First-principles data

## IrKS<sub>2</sub> [P-3m1, No. 164]
mBEEF results
directionally averaged hole effective mass (harmonic mean): 0.972 m_e

## BaCa<sub>2</sub>OP<sub>2</sub>Sr [I4mm, No. 107], -0.5% uniaxial strain along [001]
r2SCAN meta-GGA results
remark: without LO-TO splitting
ω<sub>max</sub>(Γ): 381 cm⁻¹

## GdHO [P4/nmm, No. 129]
DFT (PBEsol) results
E<sub>form</sub>: -2.3 eV per atom

## ordered Sn<sub>0.25</sub>Si<sub>0.75</sub> [P-4m2, No. 115], +1.5% uniaxial strain along [100]
SCAN results
strain energy per atom: 2.272 meV per atom
stress along the uniaxial loading direction (positive for tension): 2.057 GPa